First-principles data

Q: What does MACE-MPA-0 (machine-learned potential) give for In7P2As2Sb3 in R3m, no. 160?
A: The bulk modulus is 47 GPa.

Q: What does PBEsol give for trüstedtite (trinickel tetraselenide)?
A: The bulk modulus is 113 GPa.

Task: estimate the HSE06 result for ScZnAlSn in Pmmm, no. 47.
Answer: bulk modulus 76 GPa

Q: What does MACE-MPA-0+D3(BJ) (machine-learned potential) give for Ca3Mg2Cu2P4 in P-3m1, no. 164?
A: The bulk modulus is 77 GPa.